Computed values

GLLB-SC gives HgZnS2 (Pna21) a theoretical difference between the direct and fundamental band gaps (GLLB-SC) of 0.00 eV.